Computed values

HSE gives ZnGaON (Pmn21) a net spin moment of 0.00 μ_B/atom.
r²SCAN gives Cu1 H1 Ni1 (P4/mmm) a net spin moment of 0.00 μ_B/atom.
r²SCAN+rVV10 gives Ca3 Mn1 Mo3 Na1 O16 (P-4) a net spin moment of 0.00 μ_B/atom.
r²SCAN+U predicts that Co1 O4 Sc2 (Fd-3m) has a net spin moment of 0.00 μ_B/atom.
r²SCAN+rVV10 gives Ta5Se11 (Cmcm) a net spin moment of 0.00 μ_B/atom.
r²SCAN gives B1 Br6 I2 Nd1 Y1 (C2) (remark: 4f moments left out) a net spin moment of 0.00 μ_B/atom.
HSEsol predicts that F1 Li1 Mg16 Te31 Zn15 (Cm) has a net spin moment of 0.00 μ_B/atom.
r²SCAN+rVV10 gives ordered CaTe0.2Se0.8 (R-3m) a net spin moment of 0.00 μ_B/atom.
r²SCAN gives Al3 Ba1 Ir3 Zr2 (P4/nmm) a net spin moment of 0.00 μ_B/atom.
r²SCAN+rVV10 gives K2La5In2Te6 (P63mc) a net spin moment of 0.00 μ_B/atom.
r²SCAN+rVV10 predicts that In1 Pd1 Te4 (P2/m) has a net spin moment of 0.00 μ_B/atom.
r²SCAN+rVV10 predicts that Bi1 Ti2 (I4/mmm) (remark: the magnetic order is undecided) has a net spin moment of 0.00 μ_B/atom.
r²SCAN predicts that Cu3 In1 (Pm-3m) has a net spin moment of 0.00 μ_B/atom.
r²SCAN+rVV10 predicts that Al1 Bi4 Cs1 Sn2 Ti9 (P-6m2) (remark: the magnetic order is undecided) has a net spin moment of 0.02 μ_B/atom.
HSE gives B1 Cu1 Ga2 Mg1 N8 Si3 (Pc) a net spin moment of 0.00 μ_B/atom.
r²SCAN+rVV10 predicts that Co2 Na1 Nd2 Si2 (I4/mmm) (remark: 4f moments left out; the magnetic order is undecided) has a net spin moment of 0.17 μ_B/atom.
r²SCAN+rVV10 gives Ca1 Mg1 S2 (Fd-3m) a net spin moment of 0.00 μ_B/atom.
HSE gives ordered Ga0.5Al0.5N (Pna21) a net spin moment of 0.00 μ_B/atom.
r²SCAN predicts that B1 In1 Ti1 (P-6m2) has a net spin moment of 0.00 μ_B/atom.
r²SCAN+rVV10 predicts that Ge3 Se14 Sm6 (P3) (remark: 4f moments left out) has a net spin moment of 0.00 μ_B/atom.
r²SCAN predicts that Sr2Ca3Cr2O7 (Immm) has a net spin moment of 0.00 μ_B/atom.
r²SCAN predicts that Ag7NiAl8Te15I (P1) has a net spin moment of 0.00 μ_B/atom.
r²SCAN+rVV10 predicts that S2 Se1 (C2) has a net spin moment of 0.00 μ_B/atom.
r²SCAN predicts that Sr2Fe2O5 (Ima2) has a net spin moment of 0.00 μ_B/atom.